Simulation summary

[optB86b-vdW on r2SCAN geometries] Ta₄N₅ (space group I4/m), Mg atom occupying a Ta lattice site (MgTa), rich limits set by the pure elements or spontaneous vacancies, ignoring other compounds (remark: not checked against measurements): Mg impurity formation energy in the Ta-rich limit, referenced to bulk Mg = 0.30 eV, Mg impurity formation energy in the N-rich limit, referenced to bulk Mg = -2.25 eV
[r2SCAN+rVV10] S-covered ZrN(100) at a coverage of 1.2 S atoms/nm², starting from the clean surface, removal of one surface atom as Zr(g), 0.84 nm² cell (remark: not checked against measurements; an upper bound): E_rem, lowest value among the sites found, any ligands sourced from the surface = 9.12 eV
[PBE0-D3(BJ)//ωB97X-D3(BJ)] homogeneous gas-phase protolytic reaction between Ti(CH₃O)F₃ and CH₃OH producing Ti(CH₃O)₂F₂ and HF (remark: the same calculation in ωB97M-V missed its lab check on transition metals' reaction enthalpies): ΔH of reaction at 298 K = 29.6 kJ mol⁻¹
[r2SCAN+rVV10] wurtzite ZnO(101̄0) face after fluorination to 11.9 F atoms per nm², surface Zn atom (bonded to 2 O and 2 F, and to F of the adsorbate; 2.7 Å below the adsorbate-free surface's top heavy atom) beside reacted ClF3 (split into ClF2 (on O and Zn) and F (on Zn)), coverage 0.75 per nm² (remark: the surface is metastable, as it has a lower form; other products may be lower): min. Zn-O bond distance = 1.94 angstrom, maximum Zn–O bond length = 2.07 angstrom, Zn-F bond distance = 1.95 angstrom, substrate–adsorbate bond distance d(Zn–F) = 2.11 angstrom